DFT results

inward diffusion of F at the Mo(100) surface, the most weakly bound atom of an adsorbed layer of 10.1 F atoms/nm² (8 per cell), with the others left on the surface, from its most stable site up to 2.15 Å deep to that 2.15 to 4.3 Å deep
functional: r2SCAN+rVV10 on rescaled rev-vdW-DF2 geometries
remark: not checked against measurements; not the effective barrier, as the route passes a lower minimum that would trap the atom
energy of the saddle point relative to the starting site (without zero-point energy): 1.27 eV

inward hopping of O atoms at the CoSi<sub>2</sub>(110) surface with Co/Si termination, 4.9 O/nm² adlayer (4/cell), weakest-bound atom, subsurface ≤ 2.15 Å deep → 2.15–4.3 Å deep, most stable site of each range, rest on the surface
functional: r2SCAN+rVV10 on rescaled rev-vdW-DF2 geometries
remark: not checked against measurements; a whole plane shifted sideways, so it may depend on the slab's size; not the effective barrier, as the route passes a lower minimum that would trap the atom
energy of the saddle point relative to the starting site (without zero-point energy): 0.76 eV

outward Si diffusion at the (100) facet of ferromagnetic Ni, 1.8 silicon atoms per square nanometre, from its most stable site 2.15 to 4.3 Å down to its most stable site on the surface
functional: BEEF-vdW on rescaled rev-vdW-DF2 geometries
remark: not checked against measurements; metastable, as a structure with a displaced host atom lies over 1 eV lower; the saddle leads to a state with a displaced host atom; not the effective barrier, as the route passes a lower minimum that would trap the atom
energy of the saddle point relative to the starting site (without zero-point energy): 0.12 eV

outward diffusion of Cl at the Si-terminated hexagonal MoSi2(10-11) surface, 1.4 Cl atoms/nm², from its most stable site up to 2.15 Å deep to that on the surface
functional: BEEF-vdW on rescaled rev-vdW-DF2 geometries
remark: not checked against measurements; metastable, as a structure with a displaced host atom lies over 1 eV lower; a lower route may have been missed; the saddle leads to a state with a displaced host atom; not the effective barrier, as the route passes a lower minimum that would trap the atom
energy of the saddle point relative to the starting site (without zero-point energy): 0.23 eV

outward diffusive transport of carbon at the aluminum termination of θ-CuAl<sub>2</sub>(001), absorbed C (up to 2.15 Å deep) to adsorbed, each in its lowest-energy site, 1.4 atoms/nm²
functional: BEEF-vdW on rescaled rev-vdW-DF2 geometries
remark: not checked against measurements; a lower minimum on the inner side makes the barrier from there higher; the highest saddle may be that of a move along the surface; not the effective barrier, as the route passes a lower minimum that would trap the atom
energy of the saddle point relative to the starting site (without zero-point energy): 0.67 eV

inward diffusion of B at the Sc-terminated ScSi(010) surface, axes c < a < b, 1.7 B atoms/nm², from its most stable site up to 2.15 Å deep to that 2.15 to 4.3 Å deep
functional: RPBE on rescaled rev-vdW-DF2 geometries
remark: not checked against measurements; run without spin, though it may be magnetic; metastable, as a structure with a displaced host atom lies over 1 eV lower; the saddle leads to a state with a displaced host atom; not the effective barrier, as the route passes a lower minimum that would trap the atom
energy of the saddle point relative to the starting site (without zero-point energy): 0.72 eV

outward O diffusion at IrSi(011) (Si-terminated), cell axes with b < a < c, weakest-bound atom of 5.1 O/nm² adsorbed (4 per cell), the other adatoms kept on the surface, from the most stable site 2.15–4.3 Å below the surface to the most stable site within the top 2.15 Å
functional: r2SCAN+rVV10 on rescaled rev-vdW-DF2 geometries
remark: not checked against measurements; the layer reconstructs the surface, and other reconstructions may be lower; a whole plane shifted sideways, so it may depend on the slab's size; metastable, as a structure with another adatom moved lies lower; the saddle leads to a state with a displaced host atom; the saddle leads to a state with another adatom moved; not the effective barrier, as the route passes a lower minimum that would trap the atom
energy of the saddle point relative to the starting site (without zero-point energy): 0.83 eV

outward diffusion of H at the Ni-terminated δ-Ni2Si(100) surface, axes b < a < c, the most weakly bound atom of an adsorbed layer of 9.6 H atoms/nm² (5 per cell), with the others left on the surface, from its most stable site 2.15 to 4.3 Å deep to that up to 2.15 Å deep
functional: rev-vdW-DF2
remark: not checked against measurements; not the effective barrier, as the route passes a lower minimum that would trap the atom
energy of the saddle point relative to the starting site (without zero-point energy): 0.37 eV

outward hopping of N atoms at the RhAl(110) surface with Al/Rh termination, 1.3 × 10¹⁴ N atoms/cm², migration from the most favorable site 2.15–4.3 Å deep to the most favorable one no deeper than 2.15 Å
functional: rev-vdW-DF2
remark: not checked against measurements; not the effective barrier, as the route passes a lower minimum that would trap the atom
energy of the saddle point relative to the starting site (without zero-point energy): 0.35 eV